Simulation summary

crystal  space group  theory  V/N [A^3/atom]
Al2Na2Po3Te  Fmm2  PET-MAD-S 1.6 (machine-learned potential)  31.4
Ag10InSn  C2/m  HSE06  18.5